Computed values

TlSe-type InGaTe2 in I4/mcm by r2SCAN+rVV10 -> magnetic moment per atom 0.00 Bohr magnetons per atom
Ca4HfN4 in P-1 by r2SCAN -> magnetic moment per atom 0.00 Bohr magnetons per atom